Simulation summary

When Pd$_3$Y$_4$Si (Pmm2, orthorhombic) is calculated with r2SCAN meta-GGA, the R(450 nm) is 43 %, the R(550 nm) is 52 %, the R(633 nm) is 53 % and the R(650 nm) is 54 %.